DFT results

compound; case; theory; remark; result
gas-phase dissociative electron attachment e⁻ + SnMe2I → SnMeI + CH3⁻; -; CCSD(T)//ωB97X-D3(BJ); not checked against measurements; thermodynamic threshold (T = 0 K) 1.31 eV
amorphous ternary oxide containing gallium and zinc in a mole ratio of 1 to 2; "O atom (bonded to 1 Ga and 2 Zn; 2.77 Å from the defect) at interstitial H (charge -1; as H on metal; nearest metals Zn at 1.6 Å, Zn at 1.7 Å, Zn at 2.9 Å, Ga at 3.0 Å and Zn at 3.2 Å)"; DFT-r2SCAN; "not checked against measurements; a learned potential made the glass; usually not the lowest form at this charge; without the cell's charged background, about 0.2 eV higher per unit of positive charge; with the core hole its sign may differ"; "O 1s binding energy shift in the initial-state approximation, relative to the O mean in the pristine film -0.41 eV; initial-state O 1s core-level binding energy shift relative to the same atom in the defect-free structure -0.23 eV"